Computed values

DFT (PBE) gives CrTiO4 (I4_1md) an enthalpy of formation of -2.42 eV per atom.